Calculated properties

Task: estimate the PBEsol ΔSCF on r²SCAN+rVV10 geometries result for a C atom (in C8H19MoN2; bonded to N and 3 C; one of 2 alike) of the adsorbed product of the step O-Mo(NtBu)2(NMe2)* → O-MoH(NtBu)2* + MeN=CH2 (earlier: Mo(NtBu)2(NMe2)2 binds at O-H and loses NMe2 as HNMe2) on low-cristobalite SiO2 (101) facet terminated by single silanols at 4.9/nm² (adsorbate coverage of 0.61 per nm²) (remark: its lab check passed, but had no case like this; the product may have lower forms).
Answer: C 1s BE (vs. E_vac of the adsorbate-free surface, one-point calibration to experiment) 291.26 eV